Computed values

formula; symmetry; case; theory; remark; result
orthorhombic Au2ScMgSi2; Amm2; germanium incorporated on the silicon sublattice (Ge_Si), 1 of 8 replaced; PBEsol; -; substitutional energy 0.13 eV
hexagonal AlHf4C2Se; P-6m2; bromine incorporated on the selenium sublattice (Br_Se), 1 of 4 replaced; OFR2; -; average DOS within approximately ±0.4 eV of the Fermi level 0.261 states/eV per atom
Mg3Cd3S5Te; Cm; neutral Mg vacancy (next to 4 S), 36-atom cell, from the pure elements; PET-OMat-S (machine-learned potential); -; E_f 4.99 eV
Ag3Au5Sn; Imm2; -; r²SCAN; -; formation enthalpy -0.05 eV per atom
Pb2Sn2TeS3; P4/mmm; -; SevenNet-0 (machine-learned potential); -; formation enthalpy -0.37 eV per atom
M-NbGdO4; -; phosphorus incorporated on the oxygen sublattice (P_O) (3-fold site), 1 of 16 replaced; r²SCAN; doubtful: it includes the strain energy of another functional's geometry; substitutional energy 7.62 eV
NaCl-type InTe; -; tungsten incorporated on the indium sublattice (W_In), 1 of 16 replaced; optB86b-vdW; doubtful: it includes the strain energy of another functional's geometry; substitutional energy 2.02 eV
Mg6ZnGa; C2/m; neutral Mg vacancy (next to 1 Ga, 10 Mg and 1 Zn), 32-atom cell, from the pure elements; r²SCAN; -; E_f 0.61 eV
alpha-GaBr2; -; -; SOGGA; doubtful: it includes the strain energy of another functional's geometry; formation enthalpy -0.83 eV per atom
monoclinic CuAgF6; C2; -; SevenNet-l3i5 (machine-learned potential); -; V/N 12.8 Å3/atom
Zr2Ta2MoC5; C2/m; neutral Mo-on-Ta antisite, 30-atom cell, from the pure elements; PBEsol; -; E_f 1.50 eV
trigonal CuPt2SrSi2; P-3m1; (10-10) surface, t_film = 14.4 Å; HSE06; doubtful: it includes the strain energy of another functional's geometry; surface energy per unit area 1.64 J/m2